Simulation summary

## tetragonal Ba4SnP in P4/mmm, neutral P vacancy, 24-atom cell, from the pure elements
DFT-PBEsol results
E_f: 3.10 eV